PBE0-D3(BJ)//ωB97X-D3(BJ) run on ligand redistribution WCl5(g) + Ga(CH3)3(g) → W(CH3)Cl4(g) + Ga(CH3)2Cl(g) (remark: not checked against measurements; strong spin-orbit coupling is left out) finished: ΔH_rxn at 298 K = -58.4 kJ mol⁻¹
r²SCAN-D4//ωB97X-D3(BJ) run on the gas-phase ligand exchange Ta(CH3O)5 + Zn(C2H5)2 → Ta(C2H5)(CH3O)4 + Zn(C2H5)(CH3O) (remark: not checked against measurements) finished: ΔH_rxn at 298 K = 75.2 kJ mol⁻¹
ωB97M-V//ωB97X-D3(BJ) run on the gas-phase silylation Rh(acac)(cod) + SiH2Cl2 → Rh(SiHCl2)(cod) + Hacac, Hacac: acetylacetone (enol), acac: acetylacetonate, cod: 1,5-cyclooctadiene (remark: not checked against measurements; an atom bridges the metal and another atom in the product) finished: ΔH_rxn at 298 K = 91.3 kJ mol⁻¹, Gibbs free energy of reaction at 100 °C and 1 bar = 78.6 kJ mol⁻¹, Gibbs free energy of reaction at 200 °C and 1 bar = 75.4 kJ mol⁻¹, Gibbs free energy of reaction at 300 °C and 1 bar = 72.2 kJ mol⁻¹, Gibbs free energy of reaction at 400 °C and 1 bar = 69.1 kJ mol⁻¹
PW6B95-D3(BJ)//ωB97X-D3(BJ) run on ligand redistribution GeCl4(g) + BBr3(g) → GeBrCl3(g) + BBr2Cl(g) (remark: not checked against measurements) finished: ΔH_rxn at 298 K = -18.6 kJ mol⁻¹
PBE0-D3(BJ)//ωB97X-D3(BJ) run on oxidative addition reaction [Rh(cod)(acac)] + CH3OH → [RhH(CH3O)(cod)(acac)] in the gas phase, acac: acetylacetonate, cod: 1,5-cyclooctadiene (remark: the same calculation in ωB97M-V missed its lab check on transition metals' reaction enthalpies; a species has a lower, rearranged form) finished: ΔH_rxn at 298 K = 102.0 kJ mol⁻¹
ωB97M-V//ωB97X-D3(BJ) run on the gas-phase protolysis TaCl5 + CH3CH2OH → Ta(CH3CH2O)Cl4 + HCl (remark: this method missed its lab check on transition metals' reaction enthalpies) finished: ΔH_rxn at 298 K = -42.4 kJ mol⁻¹, Gibbs free energy of reaction at 100 °C and 1 bar = -39.3 kJ mol⁻¹, Gibbs free energy of reaction at 200 °C and 1 bar = -37.9 kJ mol⁻¹, Gibbs free energy of reaction at 300 °C and 1 bar = -36.4 kJ mol⁻¹, Gibbs free energy of reaction at 400 °C and 1 bar = -34.9 kJ mol⁻¹
ωB97M-V//ωB97X-D3(BJ) run on protolytic cleavage of a ligand from SnCl4 by HN(CH3)2 yielding Sn(N(CH3)2)Cl3 and HCl in the gas phase finished: ΔH_rxn at 298 K = 61.2 kJ mol⁻¹, Gibbs free energy of reaction at 100 °C and 1 bar = 63.9 kJ mol⁻¹, Gibbs free energy of reaction at 200 °C and 1 bar = 64.9 kJ mol⁻¹, Gibbs free energy of reaction at 300 °C and 1 bar = 65.8 kJ mol⁻¹, Gibbs free energy of reaction at 400 °C and 1 bar = 66.7 kJ mol⁻¹
ωB97M-V//ωB97X-D3(BJ) run on homogeneous gas reaction in which Ru(CH2CHCH2)2 oxidatively adds CH3OH to afford RuH(CH2CHCH2)2(CH3O) (remark: this method missed its lab check on transition metals' reaction enthalpies) finished: ΔH_rxn at 298 K = -36.2 kJ mol⁻¹, Gibbs free energy of reaction at 100 °C and 1 bar = 28.4 kJ mol⁻¹, Gibbs free energy of reaction at 200 °C and 1 bar = 46.1 kJ mol⁻¹, Gibbs free energy of reaction at 300 °C and 1 bar = 63.6 kJ mol⁻¹, Gibbs free energy of reaction at 400 °C and 1 bar = 81.0 kJ mol⁻¹
PW6B95-D3(BJ)//ωB97X-D3(BJ) run on gas-phase Sc(N(CH3)2)3 + OH -> Sc(CH3NCH2)(N(CH3)2)2 + H2O (remark: the same calculation in ωB97M-V missed its lab check on transition metals' reaction enthalpies) finished: ΔH_rxn at 298 K = -155.2 kJ mol⁻¹
PW6B95-D3(BJ)//ωB97X-D3(BJ) run on gas-phase reaction CpRh(C4H6) + PH3 → Rh(CH2CHCHCH2)(PH2) + C5H6 (remark: the same calculation in ωB97M-V missed its lab check on transition metals' reaction enthalpies) finished: ΔH_rxn at 298 K = 172.6 kJ mol⁻¹
r²SCAN-D4//ωB97X-D3(BJ) run on gas-phase abstraction Al(CH3CH(CH3)O)(CH3)2 + CF3 → Al(CH3CH(CH3)O)(CH2)(CH3) + CHF3 finished: ΔH_rxn at 298 K = -23.1 kJ mol⁻¹
PBE0-D3(BJ)//ωB97X-D3(BJ) run on homogeneous gas reaction in which Rh(CH2CHCH2)(CO) oxidatively adds H2S to afford RhH(CH2CHCH2)(SH)(CO) (remark: the same calculation in ωB97M-V missed its lab check on transition metals' reaction enthalpies) finished: ΔH_rxn at 298 K = -95.9 kJ mol⁻¹
PBE0-D3(BJ)//ωB97X-D3(BJ) run on protolytic elimination of HBr from MoO2(OH)Br + H2O to form MoO2(OH)2 in the gas phase (remark: the same calculation in ωB97M-V missed its lab check on transition metals' reaction enthalpies) finished: ΔH_rxn at 298 K = 32.5 kJ mol⁻¹
r²SCAN-D4//ωB97X-D3(BJ) run on the gas-phase protolysis Pt(MeCp)(CH3)Cl2 + HCl → Pt(MeCp)Cl3 + CH4 (remark: the same calculation in ωB97M-V missed its lab check on transition metals' reaction enthalpies) finished: ΔH_rxn at 298 K = -26.1 kJ mol⁻¹
PW6B95-D3(BJ)//ωB97X-D3(BJ) run on gas-phase addition MoO2(acac)2 + Si2H6 → MoO(SiH3O)(SiH3)(acac)2, acac: acetylacetonate (remark: not checked against measurements; a species has a lower, rearranged form) finished: ΔH_rxn at 298 K = -47.4 kJ mol⁻¹
r²SCAN-D4//ωB97X-D3(BJ) run on protolytic elimination of HF from Rh(NH2)2F4 + NH3 to form Rh(NH2)3F3 in the gas phase (remark: the same calculation in ωB97M-V missed its lab check on transition metals' reaction enthalpies; spin-contaminated) finished: ΔH_rxn at 298 K = -4.0 kJ mol⁻¹
ωB97M-V//ωB97X-D3(BJ) run on ligand redistribution TiBr4(g) + Ga(CH3)3(g) → Ti(CH3)Br3(g) + Ga(CH3)2Br(g) (remark: not checked against measurements) finished: ΔH_rxn at 298 K = -11.4 kJ mol⁻¹, Gibbs free energy of reaction at 100 °C and 1 bar = -19.0 kJ mol⁻¹, Gibbs free energy of reaction at 200 °C and 1 bar = -21.8 kJ mol⁻¹, Gibbs free energy of reaction at 300 °C and 1 bar = -24.9 kJ mol⁻¹, Gibbs free energy of reaction at 400 °C and 1 bar = -28.1 kJ mol⁻¹
ωB97M-V//ωB97X-D3(BJ) run on protolytic elimination of HCl from BCl2OCH3 + CH3OH to form BCl(OCH3)2 in the gas phase finished: ΔH_rxn at 298 K = -55.9 kJ mol⁻¹, Gibbs free energy of reaction at 100 °C and 1 bar = -47.2 kJ mol⁻¹, Gibbs free energy of reaction at 200 °C and 1 bar = -44.8 kJ mol⁻¹, Gibbs free energy of reaction at 300 °C and 1 bar = -42.5 kJ mol⁻¹, Gibbs free energy of reaction at 400 °C and 1 bar = -40.2 kJ mol⁻¹
PW6B95-D3(BJ)//ωB97X-D3(BJ) run on gas-phase abstraction MoCp2Cl2 + SiCl3 → MoCp2Cl + SiCl4 (remark: the same calculation in ωB97M-V missed its lab check on transition metals' reaction enthalpies) finished: ΔH_rxn at 298 K = -162.0 kJ mol⁻¹
ωB97M-V//ωB97X-D3(BJ) run on homogeneous gas reaction in which Pt(CH3)2 oxidatively adds PH3 to afford PtH(CH3)2(PH2) (remark: this method missed its lab check on transition metals' reaction enthalpies; a species has a lower, rearranged form; strong spin-orbit coupling is left out; a species is a high-lying triplet, not what would really form) finished: ΔH_rxn at 298 K = 71.8 kJ mol⁻¹, Gibbs free energy of reaction at 100 °C and 1 bar = 119.0 kJ mol⁻¹, Gibbs free energy of reaction at 200 °C and 1 bar = 131.5 kJ mol⁻¹, Gibbs free energy of reaction at 300 °C and 1 bar = 143.7 kJ mol⁻¹, Gibbs free energy of reaction at 400 °C and 1 bar = 155.6 kJ mol⁻¹
ωB97M-V//ωB97X-D3(BJ) run on protolytic elimination of HCl from GeCl4 + CH3CH2OH to form GeCl3OCH2CH3 in the gas phase finished: ΔH_rxn at 298 K = 13.5 kJ mol⁻¹, Gibbs free energy of reaction at 100 °C and 1 bar = 17.0 kJ mol⁻¹, Gibbs free energy of reaction at 200 °C and 1 bar = 18.6 kJ mol⁻¹, Gibbs free energy of reaction at 300 °C and 1 bar = 20.3 kJ mol⁻¹, Gibbs free energy of reaction at 400 °C and 1 bar = 22.0 kJ mol⁻¹
r²SCAN-D4//ωB97X-D3(BJ) run on the gas-phase abstraction TiF4 + GeH3 → TiF3 + GeH3F (remark: the same calculation in ωB97M-V missed its lab check on transition metals' reaction enthalpies) finished: ΔH_rxn at 298 K = 59.4 kJ mol⁻¹
r²SCAN-D4//ωB97X-D3(BJ) run on the gas-phase protolysis Sn(CH3)I3 + HI → SnI4 + CH4 finished: ΔH_rxn at 298 K = -104.2 kJ mol⁻¹
r²SCAN-D4//ωB97X-D3(BJ) run on gas-phase abstraction Rh(acac)(cod) + CH3 → Rh(CH3C(O)CHC(CH2)O)(cod) + CH4, acac: acetylacetonate, cod: 1,5-cyclooctadiene (remark: the same calculation in ωB97M-V missed its lab check on transition metals' reaction enthalpies) finished: ΔH_rxn at 298 K = -49.1 kJ mol⁻¹
CCSD(T)//ωB97X-D3(BJ) run on protolytic elimination of HF from WO(OH)F3 + H2O to form WO(OH)2F2 in the gas phase (remark: the same calculation in ωB97M-V missed its lab check on transition metals' reaction enthalpies) finished: ΔH_rxn at 298 K = 22.5 kJ mol⁻¹
CCSD(T)//ωB97X-D3(BJ) run on protolytic elimination of HCl from AlCl3 + HBr to form AlBrCl2 in the gas phase finished: ΔH_rxn at 298 K = 0.7 kJ mol⁻¹
ωB97M-V//ωB97X-D3(BJ) run on gas-phase reaction of Sc(N(CH3)2)3 with HI to form Sc(N(CH3)2)2I and HN(CH3)2 (remark: this method missed its lab check on transition metals' reaction enthalpies) finished: ΔH_rxn at 298 K = -122.0 kJ mol⁻¹, Gibbs free energy of reaction at 100 °C and 1 bar = -133.9 kJ mol⁻¹, Gibbs free energy of reaction at 200 °C and 1 bar = -137.1 kJ mol⁻¹, Gibbs free energy of reaction at 300 °C and 1 bar = -140.1 kJ mol⁻¹, Gibbs free energy of reaction at 400 °C and 1 bar = -142.9 kJ mol⁻¹
ωB97M-V//ωB97X-D3(BJ) run on gas-phase abstraction from NbF5 by GeH3 to form NbF4 and GeH3F (remark: this method missed its lab check on transition metals' reaction enthalpies) finished: ΔH_rxn at 298 K = -22.0 kJ mol⁻¹, Gibbs free energy of reaction at 100 °C and 1 bar = -27.9 kJ mol⁻¹, Gibbs free energy of reaction at 200 °C and 1 bar = -29.6 kJ mol⁻¹, Gibbs free energy of reaction at 300 °C and 1 bar = -31.2 kJ mol⁻¹, Gibbs free energy of reaction at 400 °C and 1 bar = -32.8 kJ mol⁻¹
PBE0-D3(BJ)//ωB97X-D3(BJ) run on gas-phase reaction Al(CH3CH(CH3)O)(CH3)2 + Si(OH)3(Si(OH)3) → Al(CH3CH(CH3)O)(Si(OH)3)(CH3) + Si(OH)3(CH3), second reactant: a molecular model of an oxygen vacancy, which is an Si-Si bond; surface modeled: silica (remark: not checked against measurements; the pair has a much lower bound form, so the molecule may stay on the site instead) finished: ΔH_rxn at 298 K = -11.1 kJ mol⁻¹
PW6B95-D3(BJ)//ωB97X-D3(BJ) run on gas-phase abstraction reaction of H atoms with Sn(CH3)4 to give Sn(CH2)(CH3)3 and H2 finished: ΔH_rxn at 298 K = -3.7 kJ mol⁻¹
PW6B95-D3(BJ)//ωB97X-D3(BJ) run on ligand redistribution CuI(g) + Al(CH3)2Cl(g) → CuCl(g) + Al(CH3)2I(g) (remark: not checked against measurements) finished: ΔH_rxn at 298 K = 57.9 kJ mol⁻¹
PBE0-D3(BJ)//ωB97X-D3(BJ) run on homogeneous gas reaction in which Ir(CH2CHCH2)(CO)3 oxidatively adds H2 to afford IrH2(CH2CHCH2)(CO)3 (remark: the same calculation in ωB97M-V missed its lab check on transition metals' reaction enthalpies) finished: ΔH_rxn at 298 K = -7.6 kJ mol⁻¹